[rev-vdW-DF2] ScBN2 (Cm), using the AlBN2 cell parameters: mean distance to the nearest neighbour = 1.670 Å, mean distance from the Sc site to its first shell of neighbours = 2.137 Å
[DFT (r2SCAN)] ordered Tl2Ga0.5Al0.5Sb3 (Pm), using the In4GaAlSb6 cell parameters: mean distance to the nearest neighbour = 2.731 Å, mean distance from the Tl site to its 4 nearest neighbours = 2.838 Å
[DFT (PBE)] Pb6S5Se (P-3m1), biaxially strained by +2.4% in the (0001) plane, cell otherwise fixed: mean distance to the nearest neighbour = 3.061 Å, shortest distance from S to its first shell of neighbours = 3.053 Å, longest distance from S to its first shell of neighbours = 3.057 Å
[DFT (PBE)] HfTi2VN4 (P2/m), using the HfTi2NbN4 cell parameters: mean distance to the nearest neighbour = 2.169 Å, mean distance from the V site to its 6 nearest neighbours = 2.195 Å
[DFT (r2SCAN)] Sc2AlGa3N6 (P2/m), using the Sc2AlIn3N6 cell parameters: mean distance to the nearest neighbour = 2.094 Å, mean distance from the Ga site to its 6 nearest neighbours = 2.272 Å
[DFT (PBE)] Rb3TaSe4 (I-42m), using the Rb3VSe4 cell parameters: mean distance to the nearest neighbour = 2.770 Å, mean distance from the Ta site to its 4 nearest neighbours = 2.412 Å
[PBE+D3(BJ)] ordered InSe0.625S0.375 (P3m1), +2.25% [1-100]/[11-20] shear strain: mean distance to the nearest neighbour = 2.604 Å, shortest distance from Se to its first shell of neighbours = 2.637 Å, longest distance from Se to its first shell of neighbours = 2.647 Å
[PBE+D3(BJ)] SbB7N8 (P-6m2), using the AlB7N8 cell parameters: mean distance to the nearest neighbour = 1.507 Å, mean distance from the Sb site to its 3 nearest neighbours = 1.507 Å
[DFT (PBE)] GaN, atomically thin sheet: mean distance to the nearest neighbour = 1.854 Å, height between the outermost atoms = 0.000 Å, lattice constant a = 3.211 Å, mean distance from the Ga site to its 3 nearest neighbours = 1.854 Å
[DFT (PBE)] Mn3Co3Pt2 (P4mm), +2% biaxial strain in the (001) plane, other dimensions held (remark: not the ground state): mean distance to the nearest neighbour = 2.598 Å, shortest distance from Mn to its first shell of neighbours = 2.614 Å, longest distance from Mn to its first shell of neighbours = 2.866 Å
[DFT (PBEsol)] TaNb5AsP5 (Cm), +1.5% [001]/[010] shear strain: mean distance to the nearest neighbour = 2.513 Å, shortest distance from P to its first shell of neighbours = 2.501 Å, longest distance from P to its first shell of neighbours = 2.565 Å
[DFT (PBE)] Zn2SnBr6, atomically thin sheet: mean distance to the nearest neighbour = 2.672 Å, height between the outermost atoms = 3.242 Å, lattice constant a = 3.944 Å, lattice constant b = 21.08 Å, mean distance from the Zn site to its 6 nearest neighbours = 2.669 Å
[DFT (PBE)] ordered Si0.5Ge0.5 (Pm), biaxially strained by +2% in the (001) plane, cell otherwise fixed: mean distance to the nearest neighbour = 2.435 Å, shortest distance from Si to its first shell of neighbours = 2.383 Å, longest distance from Si to its first shell of neighbours = 2.486 Å
[DFT (PBEsol)] B2 AuCd (Pm-3m): mean distance to the nearest neighbour = 2.874 Å, lattice constant a = 3.318 Å, mean distance from the Cd site to its 8 nearest neighbours = 2.874 Å; vs lab value: a = 3.33 Å (β1, B2, phase above 60-80 °C)
[DFT (PBEsol)] Zn5S2Se2Te (I-4m2), +3% uniaxial strain along [001], other dimensions held: mean distance to the nearest neighbour = 2.435 Å, shortest distance from Se to its first shell of neighbours = 2.464 Å, longest distance from Se to its first shell of neighbours = 2.465 Å
[DFT (PBEsol)] KBiHf2O6 (P4/mmm) (remark: doubtful): mean distance to the nearest neighbour = 2.207 Å, lattice constant c = 8.215 Å, mean distance from the Hf site to its 6 nearest neighbours = 2.060 Å
[PBE+D3(BJ)] TiCl3 (P-31m), on the lattice of ZrCl3: mean distance to the nearest neighbour = 2.423 Å, mean distance from the Ti site to its 6 nearest neighbours = 2.423 Å
[DFT (PBE)] Zn2InAl3O8 (Cm), -4.5% biaxial strain in the (010) plane, other dimensions held: mean distance to the nearest neighbour = 1.863 Å, shortest distance from Al to its first shell of neighbours = 1.784 Å, longest distance from Al to its first shell of neighbours = 2.002 Å
[PBE+D3(BJ)] SbGaSe2Te (Cm), biaxially strained by +2% in the (100) plane, cell otherwise fixed: mean distance to the nearest neighbour = 2.731 Å, shortest distance from Sb to its first shell of neighbours = 2.768 Å, longest distance from Sb to its first shell of neighbours = 3.112 Å
[PBE+D3(BJ)] VS2 (P-3m1), on the lattice of SnS2: mean distance to the nearest neighbour = 2.457 Å, mean distance from the V site to its 6 nearest neighbours = 2.457 Å
[rev-vdW-DF2] ZrSeTe (P-6m2), using the MoSeTe cell parameters: mean distance to the nearest neighbour = 2.773 Å, mean distance from the Zr site to its 6 nearest neighbours = 2.773 Å
[DFT (PBEsol)] HfMoN2 (P-6m2), biaxially strained by +2% in the (0001) plane, cell otherwise fixed: mean distance to the nearest neighbour = 2.209 Å, shortest distance from Mo to its first shell of neighbours = 2.187 Å, longest distance from Mo to its first shell of neighbours = 2.187 Å
[DFT (PBEsol)] ordered CuIn0.5Al0.5O2 (P2/m), [010] axis strained by +1.5%, remaining dimensions unchanged: mean distance to the nearest neighbour = 1.888 Å, shortest distance from Al to its first shell of neighbours = 1.900 Å, longest distance from Al to its first shell of neighbours = 1.997 Å
[PBE+D3(BJ)] ordered In0.5Ga0.5Se (R3m), using the InGaS2 cell parameters: mean distance to the nearest neighbour = 2.515 Å, mean distance from the Se site to its 3 nearest neighbours = 2.519 Å